* a-Si₂N₂O with NH₂, OH and NH surface densities of 1.7, 3.4 and 3.4 nm⁻², BCl3 adsorbed, 1.18 nm² periodic slab, gas held at 10 Pa: transition-state theory on rev-vdW-DF2//r²SCAN+rVV10 (remark: not checked against measurements; includes a surface proton's move; one patch of a glass that a learned potential made; the slab has a lower form) base-10 logarithm of the equilibrium fractional coverage of the intact adsorbate at 250 °C, without reactions -0.7
* otherwise hydrogen-covered Si₀.₇₅Ge₀.₂₅(001)-(2×1) surface, reaction SiHCl3(g) → SiHCl2* + Cl* (dissociative adsorption) at the two atoms of one dimer (bare Si and bare Si), 2.41 nm² supercell: r²SCAN+rVV10 (remark: one random arrangement of the alloy) ΔE_ZPE of the intrinsic activation barrier (adsorbed state → TS) -0.01 eV, ZPE correction to the apparent activation barrier, measured from the separated reactants 0.00 eV, zero-point energy correction to the adsorption energy before reaction 0.01 eV, zero-point correction to ΔE_rxn, from the separated reactants to the product 0.03 eV
* fourth transition state in the aqueous cleavage of the Si-O bond of SiF3-OSi(OH)3 (a cluster model of SiO2) by H2F3⁻, 3 further explicit waters, etchant at 1 mol/L, associative path; at this point: Si-O breaks and H transfer: ωB97M-V/SMD//B3LYP-D4 WBI(Si–O_leaving) 0.03, IAO partial charge of the central Si 2.09 e, IAO-derived partial atomic charge on the O being displaced -0.93 e
* 2-atom Mo cluster on TiN(111) capped by 1 ML O occupying the N sites of the following layer, lowest in energy among the flat-lying isomers: r²SCAN+rVV10 (remark: an idealized termination) minimum Mo–Mo distance within the cluster 2.13 Å, nearest-neighbor distance to a surface O atom 2.02 Å, cluster charge by Bader (QTAIM) partitioning 1.56 e, cluster net spin magnetic moment from Hirshfeld analysis 2.0 μB, cluster–support adhesion energy, E_adh (gas-phase cluster fixed in the adsorbed geometry as reference, positive for binding) 3.13 eV
* vacancy-compensated Co-doped Pca2₁ Hf₀.₅Zr₀.₅O₂, Co on 6.25% of cation sites and vacancies on 3.12% of O sites, fully relaxed, one Hf₁₅Zr₁₅Co₂O₆₂ special quasirandom structure (SQS), single-domain, x_1 along the long axis and x_3 along P, with P referenced to fluorite: r²SCAN+rVV10 (remark: not checked against measurements) C11 357 GPa, C22 379 GPa, C33 389 GPa, C23 132 GPa, C13 115 GPa, C12 146 GPa
* Σ57 (445)[1-10] symmetric tilt grain boundary in CsCl-type IrAl: PBEsol + spin-orbit coupling + Landauer transport (remark: the same calculation in r2SCAN missed its lab check on pure metals' clean boundaries; may not be converged) AR 8.95 fΩ m², R̄ 73.3 %, G/A (Landauer) 0.08191 ×10¹⁵ S/m²
* non-crystalline In₂O₃, O atom (bonded to 4 In; 2.84 Å from the defect) at interstitial H (charge -1; as H on metal; nearest metals In at 1.8 Å, In at 2.0 Å, In at 3.1 Å, In at 3.4 Å and In at 3.4 Å): LAK on r²SCAN geometries (remark: such values missed their lab check; a learned potential made the glass; usually not the lowest form at this charge; includes a lasting rearrangement of the glass) ¹⁷O quadrupolar coupling constant C_Q -0.72 MHz
* monoclinic (P21/c) ZrO₂ where La occupies 3.12% of the cation sites and Cl occupies 1.56% of the anion sites, 0 GPa, Zr₃₁LaO₆₃Cl quasirandom supercell, single configuration: DFT-HSE06 average clamped static dielectric constant 20.1, minimum principal value of the static relative permittivity tensor at fixed strain 17.0, median principal value of the static relative permittivity tensor, constant strain 20.7, maximum principal static dielectric constant, strain-clamped 22.7
* gas-phase dissociative electron attachment e⁻ + NEt2 → NEt⁻ + C2H5, parent molecule: diethylaminyl radical: CCSD(T)//ωB97X-D3(BJ) (remark: not checked against measurements; spin-contaminated) reaction threshold energy from thermochemistry at 0 K 2.91 eV
* amorphous In-Zn oxide (In:Zn = 1:1), In atom (bonded to 5 O at 2.01 to 2.36 Å), defect-free, quenched sample 4: r²SCAN with semicore states (remark: such values missed their lab check, which had only other elements; a learned potential made the glass) ¹¹⁵In NMR quadrupolar coupling parameter C_Q -434 MHz
* InGaZnO₄ (amorphous, quench rate = 270 K/ps), O atom (bonded to 1 In and 2 Zn; 3.81 Å from the defect) at interstitial H (charge -1; as a hydroxyl; nearest metals Zn at 2.4 Å, Ga at 2.4 Å, Ga at 2.5 Å, In at 2.7 Å and Zn at 2.7 Å): HSE06 on r²SCAN geometries (remark: such values missed their lab check; a learned potential made the glass; the structure isn't a minimum in HSE06; it may ionize in a larger cell; metals trap two of the electrons, and in HSE06 such forms are almost never as stable as charge +1; the sign means little, as η is near 1) ¹⁷O quadrupolar coupling constant C_Q -4.65 MHz
* an SnS-type monolayer of SnS, at +2% strain along the armchair axis with the other axis held, uniform polarization reversal at fixed lattice: r²SCAN+rVV10 (remark: not checked against measurements) switching barrier E_b 131.07 meV per 4-atom cell
* In-Ga-Zn oxide (amorphous, 1:1:4 metal atomic ratio), O atom (bonded to 1 In, 1 Ga and 1 Zn; 1.61 Å from the defect) at interstitial H (charge -1; as a hydroxyl; nearest metals Ga at 2.5 Å, In at 2.5 Å, In at 2.6 Å, In at 2.7 Å and Zn at 2.8 Å): DFT-r2SCAN (remark: not checked against measurements; a learned potential made the glass; it may ionize in a larger cell; metals trap two of the electrons, and in HSE06 such forms are almost never as stable as charge +1; includes a lasting rearrangement of the glass; without the cell's charged background, about 0.2 eV higher per unit of positive charge; with the core hole its sign may differ) O 1s binding energy shift without final-state effects, relative to the O average in the defect-free film -0.32 eV, O 1s binding energy shift in the initial-state approximation, relative to the same atom without the defect 0.12 eV
* tetragonal (P42/nmc) HfO2 with Sc on 3.12% of the cation sites and Nb on 3.12% of the cation sites, stress-free, one quasi-random Hf30ScNbO64 cell: DFT-PBEsol (remark: the same calculation in r2SCAN+rVV10 missed its lab check; functionals disagree widely) average clamped static dielectric constant 86.4, minimum principal value of the static relative permittivity tensor at fixed strain 18.5, median principal value of the static relative permittivity tensor, constant strain 119.1, maximum principal static dielectric constant, strain-clamped 121.6
* aqueous Si(OH)3-BH3⁻, before any attack on the bond shown by the dash: B3LYP-D4/C-PCM Si–B_LG distance (LG: leaving group) 1.974 Å
* H-covered Si(001)-2×1, strained by −3.0% in its plane, reaction H* + H* → H2(g) (recombinative desorption) at neighbouring atoms of two dimers in one row (Si-H and Si-H), 2.22 nm² cell: r²SCAN+rVV10 (remark: not checked against measurements) ΔE_rxn (separated products) 2.35 eV, reaction energy with products still adsorbed 2.31 eV, product desorption energy 0.04 eV